Simulation summary

anticotunnite dicesium sulfide by HSE03 -> theoretical band-gap energy 2.88 eV
dibismuth tritelluride [R3m], 2D form, layer count 1 by rVV10 -> VBM depth below vacuum 5.50 eV [experimental value: Bi2Te3 (R-3m): ionisation energy = 5.3 eV (photoemission threshold)]
AlCoNb(100) slab [Pnma], thickness t = 9.0 Å by r²SCAN -> surface energy 2.54 J/m2
germanium disulphide [P42/nmc], Ta at the Ge position, 1 out of 8 by rVV10 (remark: doubtful) -> net spin magnetisation per cell 0.111 Bohr magnetons, largest local magnetic moment (spin contribution) 0.034 Bohr magnetons
Ga7As6Sb [Cm], neutral Sb-on-As antisite (site 5 of 6), 42-atom cell by HSE06 -> theoretical largest energy gap near the Fermi level 0.518 eV, theoretical gap between the highest occupied and lowest unoccupied levels 0.518 eV
Sn3ScMg2 [Cmmm] by PBEsol -> V/N 22.5 A^3/atom
AlGa2Sb3 [Pmm2], Mg at the Ga position (site 2 of 3), 25% Mg-doped by mTASK -> theoretical largest energy gap near the Fermi level 0.499 eV, theoretical gap between the highest occupied and lowest unoccupied levels 0.000 eV
PdK2S2 [Cmc21] by HSE06 -> theoretical largest energy gap near the Fermi level 2.300 eV, theoretical gap between the highest occupied and lowest unoccupied levels 2.300 eV
Co10HfLa [Pmmm] by r²SCAN -> cell parameter a 3.950 angstrom, lattice parameter b 4.822 angstrom, c lattice constant 8.638 angstrom
VO2 [P-1], (100) surface, 4.6 Å film by HSE06 -> net magnetic moment μ 0.33 Bohr magnetons per atom
NiMg2Te3 [P6322] by HSE06 (remark: not the ground state; doubtful) -> theoretical band-gap energy 0.00 eV
Ir3CuAl4 [P4/mmm] by PBEsol -> DOS within ~0.2 eV of E_F 0.205 states/eV per atom, Voigt–Reuss–Hill shear modulus 107.3 GPa, Young's modulus (Voigt–Reuss–Hill average) 275.2 GPa, c11 350.3 GPa, c12 138.3 GPa, c13 163.5 GPa
Sn4Ga3MgSr2 [C222], neutral Ga-site vacancy (5-fold site), 30-atom cell, μ_i = μ_i(pure element) by PBEsol -> defect formation energy 0.09 eV
LiHAlPO5 [P-1], neutral Al vacancy (site 2 of 2), 36-atom cell by HSE06 -> net spin magnetisation per cell 3 Bohr magnetons
ZnPdRhFe [F-43m], neutral Rh-site vacancy, simulation box of 32 atoms by PBEsol+DMFT -> largest lasting magnetic moment of any d shell in the paramagnetic regime 2.921 Bohr magnetons, largest equal-time local magnetic moment of any d shell 3.024 Bohr magnetons
AlIn2N3(11-20) slab [P-3m1], thickness t = 6.3 Å by HISS -> theoretical band-gap energy 0.29 eV
cubic perovskite NbBaO3, Cs at the Ba position, 1 out of 8 by PBEsol -> DOS within ~0.4 eV of E_F 0.259 states/eV per atom
ZnYIn [P-62m] by PET-OMAD-S (machine-learned potential) -> Voigt–Reuss–Hill shear modulus 36.31 GPa, Young's modulus (Voigt–Reuss–Hill average) 92.51 GPa, c11 108.0 GPa, c12 40.45 GPa, c13 56.44 GPa, c33 91.25 GPa
tantalum(II) oxide [Pm-3m] by PBEsol -> DOS within ~0.2 eV of E_F 0.303 states/eV per atom
TiTaCN [R3m], (11-20) surface, 4.6 Å film by optB88-vdW (remark: doubtful: it includes the strain energy of another functional's geometry) -> surface energy 3.42 J/m2
Pt4LaCa [F-43m], Ni at the Pt position, 1 out of 16 by PBEsol -> substitutional energy 0.86 eV
ZrLu2O5 [Cmcm] by SevenNet-l3i5 (machine-learned potential) -> lowest optical phonon frequency at Γ (imaginary shown as negative) 79.45 cm⁻¹
Ga2InP2As [P3m1], Si at the As position (site 2 of 2), 1 out of 6 by r²SCAN+D3(BJ) (remark: doubtful: it includes the strain energy of another functional's geometry) -> substitutional energy 1.69 eV
Sn5Ge7 [P3], P substituting for Ge (next to 1 Ge and 3 Sn), 1 in 21 by r²SCAN -> DOS within ~0.4 eV of E_F 0.184 states/eV per atom